First-principles data

TiSi (Pnma), 0.2 at.% excess Si by r2SCAN + dilute-defect thermodynamics (remark: this method missed its lab check on diffusion in compounds; a lower path may exist; uses lower magnetic states in which it wasn't relaxed) => Arrhenius activation energy of D_c for the Ti antisite-vacancy pair at 300 °C, including defect formation and migration 13.51 eV